Simulation summary

[r2SCAN+SOC] Cu2GaBS4 [I-4], +4.5% uniaxial strain along [100]: E_strain = 9.197 meV atom⁻¹, σ (uniaxial, tension positive) = 4.123 GPa
[MACE-MPA-0 (machine-learned potential)] Mg3Cd3Se5Te [#156], -0.8% uniaxial strain along [0001]: E_strain = 0.307 meV atom⁻¹, σ (uniaxial, tension positive) = -0.412 GPa